First-principles data

crystal, symmetry, case, method, remark, result
"(OH + H)/Si(100)-(2×1) (one pair per dimer, all OH on one side of the row)", -, "F atom (in a molecule with no bond to the surface; bonded to C; one of 3 alike) of intact adsorbed CF3COOH, coverage 0.85 per nm²", r2SCAN+rVV10, "the surface is metastable, as it has a lower form; at best metastable, as a reacted form is lower", d(F–C) 1.34 angstrom; z − z(top heavy atom of the adsorbate-free surface) 2.5 angstrom
"Si₀.₅Ge₀.₅(100)-p(2×2) (clean, asymmetric-dimer model)", -, "Ru atom (bonded to 8 C, and to Si and Ge of the surface) of intact adsorbed RuCp2, coverage 0.82 per nm²", PBEsol ΔSCF on r2SCAN+rVV10 geometries, "its lab check passed, but had no case like this; one random arrangement of the alloy; partly dissociated, with a bond stretched by over 18%; its calibration, in a metal, may not carry over; less sure for a transition metal in a compound", binding energy Eb of the ruthenium 3d5/2 level with respect to the vacuum level of the surface without adsorbates (calibrated to one measured line) 285.31 eV
the reaction HCOOH* → COOH* + H* on Ru(0001) precovered with 5.9 CH3 per nm², -, 1.02 nm² cell, RPBE//rev-vdW-DF2, any barrier to entering the layer is left out, "transition-state level on the energy profile, with the gas-phase reactant as zero 0.76 eV"
CH₃CH* → CH₃C* + H* on the Al-terminated Ni₂Al₃(101̄1) surface, -, -, RPBE//rev-vdW-DF2, -, "intrinsic activation energy of the surface step, from the adsorbed reactant 1.53 eV"
bare Mo(110), -, "gain peak (mostly the umbrella of CH3 bonded to three Mo) in the infrared difference spectrum (after less before, reacting groups only, field normal to the surface, 20 cm-1 line width) of the step AlMe3 → AlMe2* + Me*, 1.1 nm² cell", r2SCAN+rVV10, not checked against measurements; the product may have lower forms, "IR band strength gained per cell, quoted for a single line with the same peak height 12 km/mol"
(0001)-oriented wurtzite Al₀.₆₇Sc₀.₃₃N between short-circuited (001)-oriented VN electrodes, -, "8 cation planes thick, ordered alloy with zigzag chains of the rarer cation, rock-salt VN strained to fit the film, abrupt single-domain model", RPBE on r2SCAN+rVV10 geometries, the same calculation in r2SCAN+rVV10 missed its lab check; sensitive to spin; includes any change in the interface's bonding, n-type SBH difference between polarization states (away from minus toward the electrode) 0.71 eV
single Nb adatom at a type-A step edge (square microfacet) of Cu(111), -, -, r2SCAN+rVV10, "the adatom is metastable, as it's lower once it enters or rearranges the surface", "adsorption energy difference between the foot of the step and the terrace (step minus terrace, negative if the step is favored) -1.018 eV"
transition state of the gas-phase protolysis Al(CH3CH(CH3)O)(CH3)2 + HBr → Al(CH3CH(CH3)O)(CH3)Br + CH4, -, singlet path, ωB97X-D3(BJ), -, length of the Al-C bond being cleaved 2.03 angstrom; Mayer bond order for the Al-C bond being cleaved 0.86; length of the H-Br bond being cleaved 1.55 angstrom; Mayer bond order for the H-Br bond being cleaved 0.66; forming Al–Br bond length 2.68 angstrom; MBO of the forming Al–Br bond 0.39
"hydroxylated α-Al2O3(0001), with 15.3 bridging OH per nm²", -, "band of the rock of CH3 bonded to N (the 3rd highest in wavenumber of 3 such; 2 modes per cell) at the reacting site before the step O-H* + O-SiMe2(NMe2)* → (O)2SiMe2* + HNMe2 (earlier: SiMe2(NMe2)2 binds at O-H and loses NMe2 as HNMe2), 1.4 nm² cell", PBEsol, "not checked against measurements; rough, from few k-points", sum of the two in-plane components of the infrared intensity per cell 17 km/mol
IGZO, #10, "substitutional Sn on the In site adjacent to substitutional W on the In site, with its cations ordered, on the In site with 6 O neighbours at a mean 2.19 Å and the In site with 6 O neighbours at a mean 2.19 Å, net spin 1 μB at charge +3 and 2 μB at charge +2, in a metastable form at charge +3", DD-r2SCAN + one-dimensional multiphonon theory with HSE06 coupling, "the pair isn't bound at some charges; from an extrapolated curve; such values missed their lab check badly, and real capture can be far faster", "direct NMP electron capture cross section, 300 K, charge state +3 2.4e-14 cm²"
interstitial C near the interface of nitrided SiO2 on the polar faces of 4H-SiC, -, "5.4 Å into the 4H-SiC from interface 2, the C face, (000-1), of 4H-SiC against nitrided SiO2, bonded to 1 C + 2 Si at charge +2, bonded to 4 Si at charge -2", HSE06, one site in one model, "net magnetic moment (spin only) in charge state 0 2 μ_B; minimum bond length at the C atom (C–C bond), charge state 0 1.360 angstrom; net atomic charge on the C atom from IAO population analysis, charge state 0 -0.62 e; largest local magnetic moment by Hirshfeld analysis, on C, charge state 0 0.54 μ_B"
"Hf-doped α-Ga₂O₃ (space group R-3c), 1.56% Hf on the Ga sublattice, 6.5×10²⁰ cm⁻³", -, "periodic array of neutral dopants, at the undoped r2SCAN lattice, no spin-orbit coupling", LAK on r2SCAN geometries, not checked against measurements, "Fermi velocity relative to that of the undoped band, corrected for supercell zone folding 0.99; band-unfolding weight on the Fermi surface 99 %; site-projected band weight on Hf (Fermi surface) 0.3 %; host band weight on the substitution site before doping (at the Fermi surface) 0.9 %"
HCOOH* dissociation to HCOO* and H* on the Rh(211) surface with 1.7 preadsorbed EtCp ligands per nm², -, 1.78 nm² cell, optB88-vdW//rev-vdW-DF2, the same calculation in rev-vdW-DF2 missed its lab check on clean surfaces' barriers; the clean surface's cell may differ in width, "ETS(covered) − ETS(clean), both relative to the gas phase -0.16 eV"
amorphous In-Ga-Zn oxide (In:Ga:Zn = 2:1:1), -, "O atom (neighbours Ga at 1.82 Å (which has 5 O), In at 2.15 Å (6 O), In at 2.30 Å (6 O), In at 2.53 Å (6 O)), defect-free, quenched sample 8, 1 eV broadening, energy scale calibrated to ZnO's measured peak", r2SCAN with half a core hole, such values missed their lab check; a learned potential made the glass, "O K-edge onset energy (σ = 0.25 Mb) 531.98 eV; centre of gravity of the oxygen K-edge X-ray absorption spectrum over 528–548 eV 538.74 eV; oxygen K-edge absorption peak energy (1st of 3 peaks) 533.8 eV; O K-edge XAS peak position (peak 2 of 3) 538.3 eV; E_peak (O K-edge absorption, peak 3 of 3) 545.1 eV"
a single Si adatom on Ag(100), -, -, RPBE, the same calculation in r2SCAN+rVV10 missed its lab check on barriers, "minimum activation energy for surface diffusion by hopping 0.849 eV; adatom–surface atom exchange barrier, Eex 0.263 eV"
the gas-phase reaction Mo(Me-amd)3 + H2 → MoH(Me-amd)2 + HMe-amd, -, "Me-amd: N,N'-dimethylacetamidinato", PBE0-D3(BJ), not checked against measurements; oxidative addition wasn't searched, "entropic term ΔS‡ of the one-step barrier at 298 K and 1 bar, measured from separated reactants -124 J/(mol K)"